Computed values

- mullite-type NdMn2O5: r²SCAN+U specific heat cv at 298 K 0.445 J g⁻¹ K⁻¹
- ZnIn2Te2S2 [P1]: r²SCAN+rVV10 specific heat cv at 298 K 0.268 J g⁻¹ K⁻¹
- CdCl2-type nickel chloride [R-3m]: r²SCAN+U+rVV10 specific heat cv at 298 K 0.532 J g⁻¹ K⁻¹
- Cd2ZnTe3 [Cc]: r²SCAN+rVV10 specific heat cv at 298 K 0.216 J g⁻¹ K⁻¹
- TlHoSe2 [R-3m]: r²SCAN+rVV10 specific heat cv at 298 K 0.185 J g⁻¹ K⁻¹
- Ba3Sc2O5Se [P4/mmm]: r2SCAN specific heat cv at 298 K 0.357 J g⁻¹ K⁻¹
- Cs3NpO4(OH)2·3H2O [C2/c]: r2SCAN specific heat cv at 298 K 0.414 J g⁻¹ K⁻¹
- Sr2C3 [Fdd2]: r2SCAN specific heat cv at 298 K 0.443 J g⁻¹ K⁻¹
- La3MnAlSe7 [P63]: r²SCAN+rVV10 specific heat cv at 298 K 0.271 J g⁻¹ K⁻¹
- BaAuF6 [P-1]: r2SCAN specific heat cv at 298 K 0.386 J g⁻¹ K⁻¹
- LiSbF6 (lithium hexafluoroantimonate) [R-3]: r2SCAN specific heat cv at 298 K 0.660 J g⁻¹ K⁻¹
- K4CuAgAs2 [C2/m]: r²SCAN+rVV10 specific heat cv at 298 K 0.405 J g⁻¹ K⁻¹
- Li4Sr3Si2N6 [C2/m]: r2SCAN specific heat cv at 298 K 0.626 J g⁻¹ K⁻¹
- wurtzite-kesterite copper zinc silicon sulfide: r2SCAN specific heat cv at 298 K 0.501 J g⁻¹ K⁻¹
- AgMn2InTe4 [I-42m]: r²SCAN+rVV10 specific heat cv at 298 K 0.229 J g⁻¹ K⁻¹
- CeBr3 (cerium bromide) [P63/m]: r²SCAN+U specific heat cv at 298 K 0.257 J g⁻¹ K⁻¹
- CrSnF4 [C2/c]: r²SCAN+U specific heat cv at 298 K 0.533 J g⁻¹ K⁻¹
- SrMnOSe [P21/m]: r2SCAN specific heat cv at 298 K 0.378 J g⁻¹ K⁻¹
- C-type erbium disilicate: r2SCAN specific heat cv at 298 K 0.373 J g⁻¹ K⁻¹
- Sc2O2S (scandium oxysulfide) [P-3m1]: r2SCAN specific heat cv at 298 K 0.648 J g⁻¹ K⁻¹
- K2NaBP2 [C2/m]: r²SCAN+rVV10 specific heat cv at 298 K 0.756 J g⁻¹ K⁻¹
- mixed-valence perovskite CsAuCl3: r²SCAN+rVV10 specific heat cv at 298 K 0.273 J g⁻¹ K⁻¹
- TlAlSiO4 [Pnma]: r2SCAN specific heat cv at 298 K 0.370 J g⁻¹ K⁻¹
- Ca4P2Te [I-42d]: r²SCAN+rVV10 specific heat cv at 298 K 0.468 J g⁻¹ K⁻¹